DFT results

Within r2SCAN+U, Cs2F6MnNa (space group No. 139) is found to have a mn* parallel to the (001) plane of 4.2 m_0.